Simulation summary

With TASK, we obtain for Ga$_2$S$_3$ [#44] (ε$_{biax}$ = +0.5% in the (001) plane) a calculated lowest direct bandgap of 2.952 eV. In the lab, unstrained Ga2S3 (Cc) shows a band gap of 3.4 eV. With HSE, we obtain for ScNiAs [#216] (ε$_{biax}$ = -0.5% in the (001) plane) a calculated lowest direct bandgap of 1.641 eV.